Simulation summary

Calculations on trigonal PdCo5 (P-3m1) with LAK yield a net spin moment of 1.6 μB/atom.
Calculations on A15 V3Sn (Pm-3n) (-1% uniaxial strain along [110]) with PBEsol yield a mean density of states in a window of roughly ±0.2 eV centred on E_F of 1.574 states/eV per atom, a strain-induced change in total energy of -0.173 meV/atom and a uniaxial tensile stress (negative in compression) of -0.059 GPa.
With PBEsol+SOC, we obtain for Hg2CuTi-type CoTi2Si a net spin moment of 0.7 μB/atom.
With r2SCAN, we obtain for tetragonal Pt3Hf2Sc (P4/mmm) (remark: doubtful) an unscreened plasma frequency along c of 4.532 eV.